(001) face of silicon (2×1 structure, rest of the surface covered with H), band of the Si-H stretch of SiH bonded to three Si (one mode per cell) at the reacting site after the step Si2H6(g) → Si2H5* + H* (at the two atoms of one dimer (bare Si and bare Si)), 2.4 nm² cell
functional: rev-vdW-DF2
remark: not checked against measurements; the product may have lower forms
out-of-plane IR intensity per cell: 12 km/mol

V_O near the a-ZrO<sub>2</sub>/a-Al<sub>2</sub>O<sub>3</sub> interface, 5.6 Å into the amorphous ZrO2 from interface 2, at a site bonded to 3 Zr
functional: HSE06
remark: one site in one model; the defect moves or rebonds away from this site
net spin moment of the cell at charge +2: 0.00 Bohr magnetons
closest Zr–Zr distance across the vacancy at charge +2: 3.18 angstrom